crystal & system & theory & remark & summed spin population Σρ(Na) [electrons] & summed spin population Σρ(Pt) [electrons] & summed spin population Σρ(Si) [electrons] \\
\hline
c-Si & Pt_Si-Na_i pair, q = 0, S = 1/2, approximately C1 symmetry & DD-PBE0 on HSE06 geometries & the ground state is unsure & 0.01 & 0.19 & 0.80 \\